DFT results

We ran SG4 on Al2AsIn3N2P2 (#6) (+1% uniaxial strain along [001]) and found that its volume is 19.3 Å³ per atom.
When AgAlCuPt (#47) is calculated with LDA, the energy of formation is -0.39 eV per atom.
When AgCuO4Pd (#74) (-0.5% biaxial strain in the (001) plane) is calculated with r2SCAN, the lattice constant a is 5.580 Å, the lattice constant b is 6.146 Å, the lattice constant c is 9.631 Å, the density is 6.874 g/cm³, the mean distance to the nearest neighbour is 1.989 Å and the shortest distance from Cu to its first shell of neighbours is 1.912 Å.
We ran r2SCAN on Al3CoNi3Pt (#99) and found that its volume is 11.9 Å³ per atom.